Compound & Space group & Case & Functional & Remark & Result \\
\hline
hexagonal La$_5$Sb$_3$ & No. 193 & on the lattice of La5Pb3 & DFT-PBE & - & mean distance to the nearest neighbour 3.326 Å; mean distance from the Sb site to its 11 nearest neighbours 3.613 Å \\
Ti3TaSi4 & Pmmm & -3.6% uniaxial strain along [001], other dimensions held & DFT-PBEsol & - & mean distance to the nearest neighbour 2.536 Å; shortest distance from Ta to its first shell of neighbours 2.577 Å; longest distance from Ta to its first shell of neighbours 2.828 Å \\
rhombohedral InGa$_3$PSb$_3$ & No. 160 & on the lattice of InGa3AsSb3 & DFT-PBE & - & mean distance to the nearest neighbour 2.596 Å; mean distance from the P site to its 4 nearest neighbours 2.540 Å \\
hexagonal ZrMoS$_4$ & No. 187 & on the lattice of TiMoS4 & PBE+D3(BJ) & - & mean distance to the nearest neighbour 2.452 Å; mean distance from the Zr site to its 6 nearest neighbours 2.493 Å \\
MnBiSbTe$_4$ & - & two-dimensional crystal, +1.2% biaxial strain in its plane & DFT-PBE & - & mean distance to the nearest neighbour 2.985 Å; height between the outermost atoms 10.64 Å; shortest distance from Bi to its first shell of neighbours 3.052 Å; longest distance from Bi to its first shell of neighbours 3.320 Å \\
Co4GeSi3 & P21 & +6.75% shear strain between [100] and [010] & DFT-PBEsol & - & mean distance to the nearest neighbour 2.290 Å; shortest distance from Ge to its first shell of neighbours 2.302 Å; longest distance from Ge to its first shell of neighbours 2.848 Å \\
Ni2In & P63/mmc & on the lattice of Cu2In & DFT-r2SCAN & - & mean distance to the nearest neighbour 2.583 Å; mean distance from the Ni site to its first shell of neighbours 2.799 Å \\
SnSe2 & P63mc & on the lattice of SnS2 & PBE+D3(BJ) & - & mean distance to the nearest neighbour 2.677 Å; mean distance from the Se site to its 3 nearest neighbours 2.678 Å \\
monoclinic W$_2$Se$_3$S & No. 8 & +2.4% biaxial strain in the (001) plane, other dimensions held & r²SCAN+D3(BJ) & - & mean distance to the nearest neighbour 2.483 Å; shortest distance from W to its first shell of neighbours 2.420 Å; longest distance from W to its first shell of neighbours 2.552 Å \\
cubic cesium lead chloride & No. 221 & on the lattice of CsPbBr3 & DFT-PBE & - & mean distance to the nearest neighbour 3.252 Å; mean distance from the Cl site to its 2 nearest neighbours 3.003 Å \\
cubic TaCo$_2$ & No. 227 & on the lattice of TaV2 & DFT-PBE & - & mean distance to the nearest neighbour 2.665 Å; mean distance from the Co site to its 6 nearest neighbours 2.520 Å \\
monoclinic GeCSe$_4$ & No. 9 & +2.25% shear strain between [100] and [010] & DFT-PBE & - & mean distance to the nearest neighbour 2.124 Å; shortest distance from Ge to its first shell of neighbours 2.393 Å; longest distance from Ge to its first shell of neighbours 2.472 Å \\
tetragonal ditungsten nitride & No. 141 & - & DFT (LDA) & doubtful & mean distance to the nearest neighbour 2.079 Å \\
monoclinic Ni$_3$Sn$_4$ & No. 12 & +1.5% biaxial strain in the (001) plane, other dimensions held & DFT-PBE & - & mean distance to the nearest neighbour 2.634 Å; shortest distance from Sn to its first shell of neighbours 2.587 Å; longest distance from Sn to its first shell of neighbours 3.034 Å \\
NbPtNi & Imm2 & on the lattice of VPtNi & DFT-PBEsol & - & mean distance to the nearest neighbour 2.571 Å; mean distance from the Nb site to its 12 nearest neighbours 2.619 Å \\
tetragonal Ti$_2$CoCu & No. 123 & +4.5% shear strain between [100] and [001] & DFT-PBEsol & - & mean distance to the nearest neighbour 2.516 Å; shortest distance from Cu to its first shell of neighbours 2.613 Å; longest distance from Cu to its first shell of neighbours 3.110 Å \\
TlAlPAs & P3m1 & on the lattice of InAlPAs & DFT-PBEsol & - & mean distance to the nearest neighbour 2.464 Å; mean distance from the Tl site to its 4 nearest neighbours 2.585 Å \\
NbSeI2 & - & sheet, +1.2% biaxial strain in its plane & DFT-PBEsol & - & mean distance to the nearest neighbour 2.559 Å; height between the outermost atoms 4.438 Å; shortest distance from Se to its first shell of neighbours 2.299 Å; longest distance from Se to its first shell of neighbours 2.299 Å \\
trigonal CoNiPI & No. 156 & on the lattice of CoNiPBr & DFT-PBE & - & mean distance to the nearest neighbour 2.239 Å; mean distance from the I site to its 4 nearest neighbours 2.511 Å \\
trigonal tellurium & No. 152 & -1.5% biaxial strain in the (10-10) plane, other dimensions held & PBE+D3(BJ) & - & mean distance to the nearest neighbour 2.907 Å; shortest distance from Te to its first shell of neighbours 2.906 Å; longest distance from Te to its first shell of neighbours 2.908 Å \\
rhombohedral BiAsSTe$_2$ & No. 160 & on the lattice of BiSbSTe2 & PBE+D3(BJ) & - & mean distance to the nearest neighbour 2.917 Å; mean distance from the As site to its 6 nearest neighbours 2.855 Å \\
trigonal Y$_2$NbTe$_2$S & No. 164 & on the lattice of Y2SbTe2S & DFT-r2SCAN & - & mean distance to the nearest neighbour 2.885 Å; mean distance from the Nb site to its 6 nearest neighbours 2.964 Å \\
orthorhombic Li$_2$CoCl$_4$ & No. 65 & -4.5% biaxial strain in the (001) plane, other dimensions held & DFT-PBE & - & mean distance to the nearest neighbour 2.427 Å; shortest distance from Co to its first shell of neighbours 2.400 Å; longest distance from Co to its first shell of neighbours 2.444 Å \\
ZrAsBr & - & two-dimensional crystal, +2% biaxial strain in its plane & DFT-PBE & - & mean distance to the nearest neighbour 2.723 Å; height between the outermost atoms 3.187 Å; shortest distance from Zr to its first shell of neighbours 2.624 Å; longest distance from Zr to its first shell of neighbours 2.920 Å \\
cubic Mg$_3$ZnSe$_4$ & No. 215 & on the lattice of ZnCd3Se4 & DFT-PBE & - & mean distance to the nearest neighbour 2.603 Å; mean distance from the Mg site to its 4 nearest neighbours 2.655 Å \\
orthorhombic Hf$_2$ZrAl & No. 25 & +1.6% biaxial strain in the (010) plane, other dimensions held & DFT-PBEsol & - & mean distance to the nearest neighbour 3.037 Å; shortest distance from Zr to its first shell of neighbours 3.041 Å; longest distance from Zr to its first shell of neighbours 3.172 Å \\
orthorhombic W$_2$Mo & No. 67 & +3.6% biaxial strain in the (001) plane, other dimensions held & DFT-r2SCAN & - & mean distance to the nearest neighbour 2.769 Å; shortest distance from W to its first shell of neighbours 2.767 Å; longest distance from W to its first shell of neighbours 2.847 Å \\
NiZnO4 & Amm2 & on the lattice of NiCdO4 & rev-vdW-DF2 & - & mean distance to the nearest neighbour 1.978 Å; mean distance from the Zn site to its 6 nearest neighbours 2.146 Å \\
hexagonal TiSiC$_2$ & No. 186 & +1.12% shear strain between [1-100] and [0001] & DFT-PBE & - & mean distance to the nearest neighbour 1.924 Å; shortest distance from C to its first shell of neighbours 1.886 Å; longest distance from C to its first shell of neighbours 2.122 Å \\
GeSi2N4 & Pm & +1.6% uniaxial strain along [001], other dimensions held & DFT-PBEsol & - & mean distance to the nearest neighbour 1.763 Å; shortest distance from Ge to its first shell of neighbours 1.799 Å; longest distance from Ge to its first shell of neighbours 1.850 Å \\
Mg4SnSiO8 & P3m1 & on the lattice of Mg4GeSiO8 & DFT-PBEsol & - & mean distance to the nearest neighbour 1.843 Å; mean distance from the Sn site to its 4 nearest neighbours 1.945 Å \\
orthorhombic Pt$_3$Ni$_3$Al$_2$ & No. 47 & +2.4% biaxial strain in the (001) plane, other dimensions held & DFT-PBE & - & mean distance to the nearest neighbour 2.623 Å; shortest distance from Al to its first shell of neighbours 2.596 Å; longest distance from Al to its first shell of neighbours 2.800 Å \\